Calculated properties

scalar-relativistic PBE0 gives a neutral Y atom interacting with a neutral Hg atom in vacuum (lowest electronic state found, relative to the separate atoms) (remark: not checked against measurements) an E_int at R = 0.8 Å of 695.5 eV, an E_int at R = 0.9 Å of 425.0 eV, an E_int at R = 1 Å of 265.8 eV, an E_int at R = 1.1 Å of 170.5 eV, an E_int at R = 1.2 Å of 111.8 eV and an E_int at R = 1.3 Å of 74.49 eV.

scalar-relativistic MP2 predicts that an isolated pair of neutral Co and Tl atoms (lowest electronic state found, relative to the separate atoms) (remark: not checked against measurements) has an E_int at R = 0.8 Å of 468.3 eV and an E_int at R = 0.9 Å of 288.3 eV.

scalar-relativistic LDA gives a neutral S atom interacting with a neutral Kr atom in vacuum (lowest electronic state found, relative to the separate atoms) (remark: not checked against measurements) an E_int at R = 3 Å of -0.124 eV and an E_int at R = 3.25 Å of -0.116 eV.

scalar-relativistic LDA gives a neutral K atom interacting with a neutral Pt atom in vacuum (lowest electronic state found, relative to the separate atoms) (remark: not checked against measurements; lacks spin-orbit coupling, which matters here) an E_int at R = 1 Å of 141.2 eV, an E_int at R = 1.1 Å of 88.01 eV, an E_int at R = 1.2 Å of 54.82 eV, an E_int at R = 1.3 Å of 33.58 eV, an E_int at R = 1.4 Å of 19.89 eV and an E_int at R = 1.5 Å of 11.12 eV.

scalar-relativistic MP2 predicts that a neutral Ni atom interacting with a neutral Re atom in vacuum (lowest electronic state found, relative to the separate atoms) (remark: not checked against measurements; lacks spin-orbit coupling, which matters here) has an E_int at R = 1.1 Å of 83.48 eV, an E_int at R = 1.2 Å of 49.27 eV and an E_int at R = 1.3 Å of 28.60 eV.

scalar-relativistic PBE0 gives a neutral Sn atom interacting with a neutral Lu atom in vacuum (lowest electronic state found, relative to the separate atoms) (remark: not checked against measurements) an E_int at R = 2.6 Å of -1.950 eV.

scalar-relativistic r2SCAN predicts that a neutral Be atom interacting with a neutral Se atom in vacuum (lowest electronic state found, relative to the separate atoms) (remark: not checked against measurements) has an E_int at R = 0.35 Å of 812.7 eV, an E_int at R = 0.4 Å of 593.3 eV, an E_int at R = 0.45 Å of 434.5 eV, an E_int at R = 0.5 Å of 319.7 eV, an E_int at R = 0.6 Å of 179.7 eV and an E_int at R = 0.7 Å of 107.3 eV.

scalar-relativistic ωB97M-V predicts that a neutral Mo atom interacting with a neutral Ir atom in vacuum (lowest electronic state found, relative to the separate atoms) (remark: not checked against measurements; lacks spin-orbit coupling, which matters here) has an E_int at R = 1.8 Å of -0.534 eV and an E_int at R = 2 Å of -2.326 eV.

scalar-relativistic ωB97M-V gives an isolated pair of neutral Ti and Kr atoms (lowest electronic state found, relative to the separate atoms) (remark: not checked against measurements) an E_int at R = 0.6 Å of 783.1 eV, an E_int at R = 0.7 Å of 487.0 eV, an E_int at R = 0.8 Å of 311.4 eV, an E_int at R = 0.9 Å of 201.0 eV, an E_int at R = 1 Å of 131.5 eV and an E_int at R = 1.1 Å of 88.44 eV.

scalar-relativistic LDA gives a neutral Cu atom interacting with a neutral Ba atom in vacuum (lowest electronic state found, relative to the separate atoms) (remark: not checked against measurements) an E_int at R = 1.3 Å of 39.01 eV, an E_int at R = 1.4 Å of 24.72 eV, an E_int at R = 1.5 Å of 15.43 eV, an E_int at R = 1.6 Å of 9.368 eV, an E_int at R = 1.8 Å of 2.876 eV and an E_int at R = 2 Å of 0.002 eV.

scalar-relativistic r2SCAN gives a neutral La atom interacting with a neutral Ta atom in vacuum (lowest electronic state found, relative to the separate atoms) (remark: not checked against measurements) an E_int at R = 0.4 Å of 8659.4 eV, an E_int at R = 0.45 Å of 5974.4 eV, an E_int at R = 0.5 Å of 4268.3 eV, an E_int at R = 0.6 Å of 2331.3 eV, an E_int at R = 0.7 Å of 1329.2 eV and an E_int at R = 0.8 Å of 785.4 eV.

scalar-relativistic r2SCAN gives an isolated pair of neutral H and Lu atoms (lowest electronic state found, relative to the separate atoms) (remark: not checked against measurements) an E_int at R = 0.3 Å of 484.3 eV, an E_int at R = 0.35 Å of 330.1 eV, an E_int at R = 0.4 Å of 233.5 eV, an E_int at R = 0.45 Å of 169.1 eV, an E_int at R = 0.5 Å of 124.6 eV and an E_int at R = 0.6 Å of 69.89 eV.

scalar-relativistic Hartree-Fock gives an isolated pair of neutral P and Nb atoms (lowest electronic state found, relative to the separate atoms) (remark: not checked against measurements) an E_int at R = 1.8 Å of 2.392 eV and an E_int at R = 2 Å of 0.165 eV.

scalar-relativistic MP2 predicts that a neutral Ni atom interacting with a neutral Zr atom in vacuum (lowest electronic state found, relative to the separate atoms) (remark: not checked against measurements) has an E_int at R = 0.3 Å of 7334.0 eV, an E_int at R = 0.35 Å of 4892.6 eV, an E_int at R = 0.4 Å of 3411.6 eV, an E_int at R = 0.45 Å of 2434.9 eV, an E_int at R = 0.5 Å of 1775.6 eV and an E_int at R = 0.6 Å of 997.7 eV.

scalar-relativistic ωB97M-V predicts that a neutral Cl atom interacting with a neutral Ba atom in vacuum (lowest electronic state found, relative to the separate atoms) (remark: not checked against measurements) has an E_int at R = 0.6 Å of 959.1 eV, an E_int at R = 0.7 Å of 580.7 eV, an E_int at R = 0.8 Å of 377.8 eV, an E_int at R = 0.9 Å of 256.1 eV, an E_int at R = 1 Å of 176.8 eV and an E_int at R = 1.1 Å of 122.5 eV.

scalar-relativistic ωB97M-V predicts that an isolated pair of neutral He and Pb atoms (lowest electronic state found, relative to the separate atoms) (remark: not checked against measurements) has an E_int at R = 0.35 Å of 764.3 eV, an E_int at R = 0.4 Å of 542.2 eV, an E_int at R = 0.45 Å of 393.1 eV and an E_int at R = 0.5 Å of 291.2 eV.

scalar-relativistic MP2 gives a neutral Br atom interacting with a neutral Ba atom in vacuum (lowest electronic state found, relative to the separate atoms) (remark: not checked against measurements) an E_int at R = 0.4 Å of 5283.6 eV, an E_int at R = 0.45 Å of 3747.3 eV, an E_int at R = 0.5 Å of 2756.6 eV, an E_int at R = 0.6 Å of 1601.8 eV, an E_int at R = 0.8 Å of 585.2 eV and an E_int at R = 0.9 Å of 373.0 eV.

scalar-relativistic ωB97M-V gives an isolated pair of neutral P and V atoms (lowest electronic state found, relative to the separate atoms) (remark: not checked against measurements) an E_int at R = 1 Å of 65.70 eV, an E_int at R = 1.1 Å of 40.55 eV, an E_int at R = 1.2 Å of 25.50 eV, an E_int at R = 1.3 Å of 15.91 eV, an E_int at R = 1.4 Å of 9.287 eV and an E_int at R = 1.5 Å of 4.717 eV.

scalar-relativistic ωB97M-V predicts that a neutral Br atom interacting with a neutral Kr atom in vacuum (lowest electronic state found, relative to the separate atoms) (remark: not checked against measurements) has an E_int at R = 0.7 Å of 638.1 eV, an E_int at R = 0.8 Å of 390.8 eV, an E_int at R = 0.9 Å of 253.9 eV, an E_int at R = 1 Å of 170.7 eV, an E_int at R = 1.1 Å of 116.0 eV and an E_int at R = 1.2 Å of 79.09 eV.

scalar-relativistic MP2 gives a neutral B atom interacting with a neutral Al atom in vacuum (lowest electronic state found, relative to the separate atoms) (remark: not checked against measurements) an E_int at R = 1.3 Å of 7.307 eV, an E_int at R = 1.4 Å of 3.994 eV, an E_int at R = 1.5 Å of 1.713 eV, an E_int at R = 1.6 Å of 0.212 eV and an E_int at R = 1.8 Å of -1.260 eV.

scalar-relativistic Hartree-Fock predicts that a neutral Cu atom interacting with a neutral Sb atom in vacuum (lowest electronic state found, relative to the separate atoms) (remark: not checked against measurements) has an E_int at R = 0.3 Å of 9129.9 eV, an E_int at R = 0.35 Å of 6130.8 eV, an E_int at R = 0.4 Å of 4299.0 eV, an E_int at R = 0.45 Å of 3076.0 eV, an E_int at R = 0.5 Å of 2188.0 eV and an E_int at R = 0.6 Å of 1174.6 eV.

scalar-relativistic Hartree-Fock gives a neutral Na atom interacting with a neutral Cd atom in vacuum (lowest electronic state found, relative to the separate atoms) (remark: not checked against measurements) an E_int at R = 1.1 Å of 63.51 eV, an E_int at R = 1.2 Å of 41.35 eV, an E_int at R = 1.3 Å of 27.48 eV, an E_int at R = 1.4 Å of 18.77 eV, an E_int at R = 1.5 Å of 13.19 eV and an E_int at R = 1.6 Å of 9.492 eV.

scalar-relativistic MP2 predicts that a neutral Mn atom interacting with a neutral Ga atom in vacuum (lowest electronic state found, relative to the separate atoms) (remark: not checked against measurements) has an E_int at R = 0.6 Å of 663.3 eV, an E_int at R = 0.7 Å of 389.7 eV, an E_int at R = 0.8 Å of 240.9 eV, an E_int at R = 0.9 Å of 148.9 eV, an E_int at R = 1 Å of 92.02 eV and an E_int at R = 1.1 Å of 57.83 eV.

scalar-relativistic r2SCAN gives an isolated pair of neutral H and Xe atoms (lowest electronic state found, relative to the separate atoms) (remark: not checked against measurements) an E_int at R = 1.2 Å of 7.197 eV, an E_int at R = 1.3 Å of 5.007 eV, an E_int at R = 1.4 Å of 3.538 eV, an E_int at R = 1.5 Å of 2.530 eV, an E_int at R = 1.6 Å of 1.822 eV and an E_int at R = 1.8 Å of 0.945 eV.

scalar-relativistic PBE0 predicts that a neutral Cd atom interacting with a neutral Pt atom in vacuum (lowest electronic state found, relative to the separate atoms) (remark: not checked against measurements) has an E_int at R = 0.4 Å of 8260.6 eV, an E_int at R = 0.45 Å of 5737.5 eV, an E_int at R = 0.5 Å of 4110.7 eV, an E_int at R = 0.6 Å of 2262.0 eV, an E_int at R = 0.7 Å of 1297.9 eV and an E_int at R = 0.8 Å of 761.4 eV.

scalar-relativistic MP2 gives a neutral Kr atom interacting with a neutral Sr atom in vacuum (lowest electronic state found, relative to the separate atoms) (remark: not checked against measurements) an E_int at R = 2.6 Å of 1.124 eV, an E_int at R = 2.8 Å of 0.665 eV, an E_int at R = 3 Å of 0.420 eV, an E_int at R = 3.25 Å of 0.251 eV, an E_int at R = 3.5 Å of 0.149 eV and an E_int at R = 3.75 Å of 0.083 eV.

scalar-relativistic LDA predicts that a neutral Tc atom interacting with a neutral Bi atom in vacuum (lowest electronic state found, relative to the separate atoms) (remark: not checked against measurements; lacks spin-orbit coupling, which matters here) has an E_int at R = 1.2 Å of 129.1 eV, an E_int at R = 1.3 Å of 84.69 eV, an E_int at R = 1.4 Å of 55.38 eV, an E_int at R = 1.5 Å of 36.05 eV, an E_int at R = 1.6 Å of 22.59 eV and an E_int at R = 1.8 Å of 6.923 eV.

scalar-relativistic r2SCAN gives an isolated pair of neutral Cl and Nb atoms (lowest electronic state found, relative to the separate atoms) (remark: not checked against measurements) an E_int at R = 0.6 Å of 742.4 eV, an E_int at R = 0.7 Å of 459.9 eV, an E_int at R = 0.8 Å of 293.0 eV, an E_int at R = 0.9 Å of 186.6 eV, an E_int at R = 1 Å of 118.4 eV and an E_int at R = 1.1 Å of 76.59 eV.

scalar-relativistic r2SCAN predicts that an isolated pair of neutral Al and Ag atoms (lowest electronic state found, relative to the separate atoms) (remark: not checked against measurements) has an E_int at R = 0.2 Å of 10960.7 eV, an E_int at R = 0.25 Å of 6727.3 eV, an E_int at R = 0.3 Å of 4434.9 eV, an E_int at R = 0.35 Å of 3093.8 eV, an E_int at R = 0.4 Å of 2202.4 eV and an E_int at R = 0.45 Å of 1580.3 eV.

scalar-relativistic MP2 predicts that an isolated pair of neutral Ge and Ru atoms (lowest electronic state found, relative to the separate atoms) (remark: not checked against measurements) has an E_int at R = 1.8 Å of -2.222 eV and an E_int at R = 2 Å of -4.064 eV.

scalar-relativistic LDA gives a neutral Li atom interacting with a neutral Re atom in vacuum (lowest electronic state found, relative to the separate atoms) (remark: not checked against measurements; lacks spin-orbit coupling, which matters here) an E_int at R = 0.7 Å of 120.2 eV, an E_int at R = 0.8 Å of 72.48 eV, an E_int at R = 0.9 Å of 43.99 eV, an E_int at R = 1 Å of 26.77 eV, an E_int at R = 1.1 Å of 16.42 eV and an E_int at R = 1.2 Å of 10.28 eV.

scalar-relativistic CCSD(T) gives a neutral Pd atom interacting with a neutral Ba atom in vacuum (lowest electronic state found, relative to the separate atoms) (remark: not checked against measurements) an E_int at R = 1.3 Å of 66.88 eV, an E_int at R = 1.4 Å of 41.65 eV, an E_int at R = 1.5 Å of 25.50 eV, an E_int at R = 1.6 Å of 15.06 eV, an E_int at R = 1.8 Å of 3.932 eV and an E_int at R = 2 Å of -0.561 eV.